First-principles data

formula	symmetry	case	functional	density of states within about 0.4 eV of the Fermi level [states/eV per atom]
YRhPtSi2	I-4m2, no. 119	Rh(Pt)^{×}, 25 atoms/cell	BEEF-vdW	0.515
Ba2Ta5O9	P4/mmm, no. 123	Va(Ta)^{×} (6-fold site), 32 atoms/cell	r²SCAN-L	0.135